Simulation summary

## Zr6VGa2 [P-62m, #189]
r²SCAN results
C_abs/V of a small sphere in water (400–700 nm): 14 μm²/μm³
C_abs/V of a small sphere in water (700–1350 nm): 4.3 μm²/μm³

## HfZr4 [Imma, #74]
r²SCAN results
N(EF) with SOC: 1.05 per eV per atom
atomization energy per atom with SOC: 5.64 eV atom⁻¹